{"formula": "Rb6AsBi", "sg": "P-6m2", "xc": "optB88-vdW", "remark": "doubtful: it includes the strain energy of another functional's geometry", "formation energy [eV atom⁻¹]": -0.4}
{"formula": "AgAl5Se8", "sg": "P-42m", "xc": "DFT-r2SCAN", "formation energy [eV atom⁻¹]": -0.9}
{"formula": "HfZr5C4", "sg": "C2/m", "xc": "DFT-r2SCAN", "formation energy [eV atom⁻¹]": -0.9}
{"formula": "ScHf4N4", "sg": "I4/m", "xc": "DFT-r2SCAN", "formation energy [eV atom⁻¹]": -1.8}
{"formula": "HfAuZn4", "sg": "P6/mmm", "xc": "r²SCAN+D3(BJ)+SOC", "remark": "doubtful: it includes the strain energy of another functional's geometry", "formation energy [eV atom⁻¹]": -0.2}
{"formula": "ScFe4As2", "sg": "P42/mnm", "xc": "DFT-r2SCAN", "remark": "doubtful", "formation energy [eV atom⁻¹]": -0.4}
{"formula": "Sc2HfZr3Zn6", "sg": "I4mm", "xc": "DFT-PBEsol", "formation energy [eV atom⁻¹]": -0.3}
{"formula": "Na4Cd4P2BiSb", "sg": "Pm", "xc": "vdW-DF2", "remark": "doubtful: it includes the strain energy of another functional's geometry", "formation energy [eV atom⁻¹]": -0.3}